Simulation summary

crystal; symmetry; case; theory; remark; result
NbGeO₄; I4̄m2, No. 119; -; PET-OMAD-S (machine-learned potential); without LO-TO splitting; highest phonon wavenumber at q = 0 (without LO–TO splitting) 651 1/cm
TiNbGe4; F222; -4.5% biaxial strain in the (001) plane, other dimensions held; CHGNet 0.3.0 (machine-learned potential); -; "elastic strain energy 73.29 meV per atom; mean in-plane normal stress in the tension-positive convention -16.93 GPa"
ordered Zr₀.₅Ti₀.₅Si; Pmc2₁, No. 26; uniaxial [100] strain of +1%; LDA; -; theoretical VBM–CBM gap 0.00 eV
HfWSi; F4̄3m, No. 216; -; MACE-MPA-0 (machine-learned potential); -; cell volume per atom 19.5 Å³/atom